gaseous RuOI, name: iodooxoruthenium by PBE0-D3(BJ)//ωB97X-D3(BJ) (remark: the doublet is spin-contaminated, so the true gap may differ much; a ground state's spin is unsure) -> electronic energy of the doublet relative to the quartet 0.19 eV
gaseous Nb(NtBu)(OH)⁻, quartet, anion of: (tert-butylimido)(hydroxo)niobium by B2GP-PLYP-D3(BJ)//ωB97X-D3(BJ) (remark: the doublet is spin-contaminated, so the true gap may differ much; a ground state's spin is unsure) -> electronic energy of the doublet relative to the quartet 0.02 eV
gaseous WF2Cl, name: chlorodifluorotungsten by PBE0-D3(BJ)//ωB97X-D3(BJ) (remark: the doublet is spin-contaminated, so the true gap may differ much) -> electronic energy of the doublet relative to the quartet 0.31 eV
gaseous Nb(NH2)2, name: diamidoniobium by r2SCAN-D4//ωB97X-D3(BJ) (remark: the doublet is spin-contaminated, so the true gap may differ much) -> electronic energy of the doublet relative to the quartet 0.33 eV